First-principles data

Crystal; Symmetry; Case; Theory; Result
In2GeSiO7; Cm; -; DFT-PBEsol; "unit-cell parameter a 6.599 Å; b lattice parameter 8.770 Å; unit cell dimension c 4.848 Å; density 5.353 g/cc; avg. NN distance r_NN 1.764 Å; mean Ge–neighbor distance (4 nearest neighbors) 1.756 Å"
W2Se3S; Cm; -; PBE+D3(BJ); "unit-cell parameter a 25.93 Å; b lattice parameter 3.248 Å; unit cell dimension c 5.622 Å; density 9.142 g/cc; avg. NN distance r_NN 2.471 Å; conventional unit cell angle β 102.4 deg"
SnSi5Ge6; Pm; -; DFT-PBE; "unit-cell parameter a 6.988 Å; b lattice parameter 4.039 Å; unit cell dimension c 9.884 Å"
HfZrN2; Pmma; W_Hf defect, dopant: W, 25%; DFT-PBEsol; "unit-cell parameter a 5.446 Å; b lattice parameter 3.100 Å; unit cell dimension c 5.372 Å; average nearest-neighbor distance at the 6-coordinate dopant site 2.205 Å; lattice volume change on a per-atom basis -1.992 %"